Calculated properties

Calculations on an In atom (bonded to 6 O at 2.10 to 2.38 Å) in amorphous In-Ga-Zn oxide (In:Ga:Zn = 4:2:3) (defect-free, quenched sample 4) with LAK on r2SCAN geometries (remark: such values missed their lab check, which had only other elements; a learned potential made the glass) yield a ¹¹⁵In C_Q of -163 MHz. With r2SCAN with semicore states, we obtain for an In atom (bonded to 6 O at 2.12 to 2.33 Å) in a-InGaZnO4 (cooling rate 270 K/ps) (non-defective cell, melt-quench realization 5) (remark: such values missed their lab check, which had only other elements; a learned potential made the glass) a ¹¹⁵In C_Q of -216 MHz. Calculations on an In atom (bonded to 5 O; 3.93 Å from the defect) at interstitial H (charge +1; as a hydroxyl; nearest metals Zn at 2.4 Å, Zn at 2.6 Å, In at 2.6 Å, In at 2.8 Å and In at 3.0 Å) in a-InZnO (In:Zn = 1:1) with r2SCAN meta-GGA (remark: such values missed their lab check, which had only other elements; a learned potential made the glass) yield a ¹¹⁵In C_Q of -416 MHz and an asymmetry ηQ of the quadrupole coupling tensor of 0.64. Calculations on an In atom (bonded to 5 O at 2.08 to 2.21 Å) in a-In–Ga–Zn–O with cation ratio In:Ga:Zn = 3:1:1 (non-defective cell, melt-quench realization 1) with r2SCAN meta-GGA (remark: such values missed their lab check, which had only other elements; a learned potential made the glass) yield a ¹¹⁵In C_Q of 164 MHz and an asymmetry ηQ of the quadrupole coupling tensor of 0.32. With LAK on r2SCAN geometries, we obtain for an In atom (bonded to 5 O; to 6 O without the defect; 2.69 Å from the defect) at interstitial H (charge -1; as a hydroxyl; nearest metals Zn at 2.2 Å, Zn at 2.7 Å, In at 2.7 Å, Zn at 2.7 Å and Zn at 2.8 Å) in a-In–Ga–Zn–O with cation ratio In:Ga:Zn = 1:1:4 (remark: such values missed their lab check, which had only other elements; a learned potential made the glass; it may ionize in a larger cell; metals trap two of the electrons, and in HSE06 such forms are almost never as stable as charge +1; the sign means little, as η is near 1) a ¹¹⁵In C_Q of 149 MHz. Calculations on an In atom (with a share of the trapped electrons; neighbours O at 2.06, 2.17, 2.30 and 2.39 Å; nearest metal In at 2.92 Å; 1.68 Å from the defect) at an O vacancy (charge 0; the missing O was bonded to 3 In and 1 Zn; nearest metals In at 1.7 Å, In at 1.8 Å, In at 2.7 Å, Zn at 2.7 Å and In at 3.6 Å) in a-In–Ga–Zn–O with cation ratio In:Ga:Zn = 5:1:3 with r2SCAN meta-GGA (remark: such values missed their lab check, which had only other elements; a learned potential made the glass; the sign means little, as η is near 1) yield a ¹¹⁵In C_Q of 242 MHz and an asymmetry ηQ of the quadrupole coupling tensor of 0.99. With HSE06 on r2SCAN geometries, we obtain for an In atom (bonded to 6 O; 3.84 Å from the defect) at an O vacancy holding one H (charge -1; as H on metal; the missing O was bonded to 2 In and 1 Ga; nearest metals In at 1.7 Å, In at 1.8 Å, In at 2.1 Å, In at 3.0 Å and In at 3.6 Å) in a-In–Ga–Zn–O with cation ratio In:Ga:Zn = 4:1:1 (remark: such values missed their lab check, which had only other elements; a learned potential made the glass; it may ionize in a larger cell; metals trap two of the electrons, and in HSE06 such forms are almost never as stable as charge +1) a ¹¹⁵In C_Q of -187 MHz. With LAK on r2SCAN geometries, we obtain for an In atom (bonded to 5 O; 3.94 Å from the defect) at interstitial H (charge -1; as a hydroxyl; nearest metals Zn at 2.4 Å, Ga at 2.9 Å, In at 2.9 Å, In at 2.9 Å and In at 3.0 Å) in amorphous In-Ga-Zn oxide (In:Ga:Zn = 2:1:1) (remark: such values missed their lab check, which had only other elements; a learned potential made the glass; it may ionize in a larger cell; metals trap two of the electrons, and in HSE06 such forms are almost never as stable as charge +1) a ¹¹⁵In C_Q of -317 MHz. With LAK on r2SCAN geometries, we obtain for an In atom (bonded to 6 O; 2.66 Å from the defect) at interstitial H (charge +1; as a hydroxyl; nearest metals Zn at 2.3 Å, Zn at 2.3 Å, Zn at 2.5 Å, In at 2.6 Å and In at 2.7 Å) in amorphous In-Ga-Zn oxide (In:Ga:Zn = 3:1:2) (remark: such values missed their lab check, which had only other elements; a learned potential made the glass) a ¹¹⁵In C_Q of -115 MHz. Calculations on an In atom (bonded to 5 O at 2.05 to 2.30 Å) in a-In–Ga–Zn–O with cation ratio In:Ga:Zn = 2:2:1 (non-defective cell, melt-quench realization 5) with LAK on r2SCAN geometries (remark: such values missed their lab check, which had only other elements; a learned potential made the glass) yield a ¹¹⁵In C_Q of -166 MHz. With LAK on r2SCAN geometries, we obtain for an In atom (bonded to 5 O at 2.06 to 2.24 Å) in a-In–Ga–Zn–O with cation ratio In:Ga:Zn = 10:1:1 (non-defective cell, melt-quench realization 3) (remark: such values missed their lab check, which had only other elements; a learned potential made the glass) a ¹¹⁵In C_Q of -253 MHz. Calculations on an In atom (with a share of the trapped electrons; neighbours O at 2.05, 2.23, 2.37 and 2.63 Å; nearest metal In at 2.90 Å; 1.44 Å from the defect) at an O vacancy holding one H (charge -1; as H on metal; the missing O was bonded to 2 In and 1 Ga; nearest metals In at 1.4 Å, In at 1.8 Å, Ga at 2.3 Å, Zn at 3.4 Å and Zn at 3.4 Å) in a-In–Ga–Zn–O with cation ratio In:Ga:Zn = 1:3:2 with LAK on r2SCAN geometries (remark: such values missed their lab check, which had only other elements; a learned potential made the glass; metals trap two of the electrons, and in HSE06 such forms are almost never as stable as charge +1) yield a ¹¹⁵In C_Q of -435 MHz and an asymmetry ηQ of the quadrupole coupling tensor of 0.36. Calculations on an In atom (bonded to 6 O; 3.77 Å from the defect) at interstitial H (charge -1; as a hydroxyl; nearest metals Zn at 2.4 Å, Zn at 2.5 Å, Zn at 2.6 Å, In at 2.8 Å and Zn at 3.1 Å) in amorphous In-Ga-Zn oxide (In:Ga:Zn = 1:1:2) with HSE06 on r2SCAN geometries (remark: such values missed their lab check, which had only other elements; a learned potential made the glass; it may ionize in a larger cell; metals trap two of the electrons, and in HSE06 such forms are almost never as stable as charge +1) yield a ¹¹⁵In C_Q of 184 MHz. Calculations on an In atom (bonded to 6 O; 3.30 Å from the defect) at interstitial H (charge -1; as a hydroxyl; nearest metals Ga at 2.5 Å, In at 2.6 Å, In at 2.8 Å, In at 2.9 Å and In at 3.0 Å) in a-InGaO (In:Ga = 1:1) with LAK on r2SCAN geometries (remark: such values missed their lab check, which had only other elements; a learned potential made the glass; metals trap two of the electrons, and in HSE06 such forms are almost never as stable as charge +1; includes a lasting rearrangement of the glass) yield a ¹¹⁵In C_Q of -92 MHz. With r2SCAN meta-GGA, we obtain for an In atom (bonded to 5 O; 3.92 Å from the defect) at an O vacancy (charge 0; the missing O was bonded to 1 In, 2 Ga and 1 Zn; nearest metals Ga at 1.5 Å, In at 1.9 Å, Zn at 2.0 Å, Ga at 2.4 Å and In at 3.2 Å) in amorphous In-Ga-Zn oxide (In:Ga:Zn = 2:1:3) (remark: such values missed their lab check, which had only other elements; a learned potential made the glass) a ¹¹⁵In C_Q of 297 MHz and an asymmetry ηQ of the quadrupole coupling tensor of 0.69. Calculations on an In atom (bonded to 5 O; 2.79 Å from the defect) at interstitial H (charge -1; as H on metal; nearest metals In at 1.8 Å, In at 2.2 Å, In at 2.8 Å, In at 3.4 Å and In at 3.5 Å) in amorphous In2O3 with LAK on r2SCAN geometries (remark: such values missed their lab check, which had only other elements; a learned potential made the glass; usually not the lowest form at this charge) yield a ¹¹⁵In C_Q of 150 MHz. With r2SCAN with semicore states, we obtain for an In atom (bonded to 5 O at 2.06 to 2.26 Å) in a-In–Ga–Zn–O with cation ratio In:Ga:Zn = 1:2:1 (non-defective cell, melt-quench realization 2) (remark: such values missed their lab check, which had only other elements; a learned potential made the glass) a ¹¹⁵In C_Q of -241 MHz.